Q: What does r2SCAN meta-GGA give for tetragonal Zn2Cu (P4/nmm)?
A: The minimum optical phonon frequency ω_min at the Γ point (imaginary modes negative) is 81.12 cm⁻¹.

Q: What does DFT-LDA give for tetragonal YAgSe2 (P-421m)?
A: The computed minimum direct energy gap is 0.913 eV.

Q: What does r2SCAN meta-GGA give for trigonal SrPtSeO6 (P312)?
A: The CBM effective mass is 1.61 m0.

Task: estimate the PET-MAD-S 1.6 (machine-learned potential) result for orthorhombic ordered Hf0.5Ti0.5Si (Pmn21).
Answer: atomic volume 15.9 Å^3/atom

Task: estimate the WC result for monoclinic Hf2Ta3VC4 (C2).
Answer: density of states N(E) averaged over approximately E_F ± 0.4 eV 0.339 states/eV per atom

Q: What does r2SCAN meta-GGA give for metacinnabar (HgS) (+3% biaxial strain in the (001) plane)?
A: The strain energy is 5.148 meV/atom and the mean in-plane stress σ_∥ (positive = tensile) is 1.063 GPa.

Task: estimate the HSE06 hybrid DFT result for monoclinic NaMgCuSe2 (P2/c).
Answer: computed band gap E_g 3.13 eV

Task: estimate the DFT (PBEsol) result for monoclinic HfTaPt10 (C2/m) (-3% biaxial strain in the (001) plane) (remark: doubtful).
Answer: strain energy 30.80 meV/atom

Q: What does HSE06 hybrid DFT give for tetragonal VRh2Ga (P4/mmm)?
A: The computed band gap E_g is 0.00 eV.

Q: What does HSE06 hybrid DFT give for trigonal ordered Hf0.5Ti1.5SiC3 (P3m1) (+1.5% biaxial strain in the (0001) plane)?
A: The computed minimum direct energy gap is 1.642 eV.

Task: estimate the PET-MAD-S 1.6 (machine-learned potential) result for rhombohedral ordered PbSe0.8Te0.2 (R-3m) (at 6 GPa).
Answer: minimum optical phonon frequency ω_min at the Γ point (imaginary modes negative) 36.89 cm⁻¹

Q: What does DFT (PBEsol) give for orthorhombic AlNbO4 (Cmmm)?
A: The atomic volume is 10.3 Å^3/atom.

Q: What does MACE-MPA-0 (machine-learned potential) give for MgRuO4 (P2/c)?
A: The formation enthalpy is -1.57 eV per atom.

Q: What does HSE06 hybrid DFT give for orthorhombic HfTi2V6Mn3 (Immm) (-2.4% biaxial strain in the (001) plane)?
A: The density of states N(E) averaged over approximately E_F ± 0.4 eV is 0.650 states/eV per atom, the strain energy is 19.66 meV/atom and the mean in-plane stress σ_∥ (positive = tensile) is -9.986 GPa.

Q: What does DFT (PBEsol) give for trigonal ordered Ba0.5Ca0.5CuAg (P-3m1)?
A: The formation enthalpy is -0.12 eV per atom.

Task: estimate the DFT (PBEsol) result for SrTiF6 (R-3m).
Answer: CBM effective mass 4.43 m0